Simulation summary

We ran Boltzmann transport in two models of scattering (r2SCAN's bands fitted to HSE06's, with spin-orbit coupling) on rhombohedral ordered RuGe0.4375Si0.5625 in No. 146 (temperature: 600, bands: hse06, doping: 19) and found that its two-signed thermoelectric power at T = 600 K is -63 μV/K.
We ran Boltzmann transport in two models of scattering (r2SCAN's bands fitted to HSE06's, with spin-orbit coupling) on orthorhombic Ba3 Bi4 in No. 43 (temperature: 600, bands: hse06, doping: 20) and found that its two-signed thermoelectric power at T = 600 K is 0.0 μV/K.